Task: estimate the r2SCAN+rVV10 result for C$_{23}$H$_{15}$BrO (space group P2$_{1}$).
Answer: energy above hull 186 meV/atom, cohesive energy 5.43 eV/atom and density 1.64 g/cm³

Task: estimate the DFT-r2SCAN result for Sc$_{4}$ZrPd$_{5}$ (space group P4/mmm).
Answer: site moments (Zr) 0.36 μB